First-principles data

Crystal, Symmetry, Method, Result
indium oxyfluoride, "Pbcm, No. 57", r2SCAN, mean Bader basin volume (In) 11.7 Å³; mean Bader basin volume (O) 12.4 Å³; mean Bader basin volume (F) 13.6 Å³
BaZnInBi₂, "C2/m, No. 12", HSE06, calculated band gap with spin-orbit coupling 0.00 eV
Y₂Pd₅Zn₅, "Pmmm, No. 47", r2SCAN, formation energy -0.69 eV per atom
C₁₀H₉N₃O₃, "P1̄, No. 2", r2SCAN+rVV10, mean Bader basin volume (C) 9.2 Å³; mean Bader basin volume (H) 4.7 Å³; mean Bader basin volume (O) 16.3 Å³; mean Bader basin volume (N) 12.3 Å³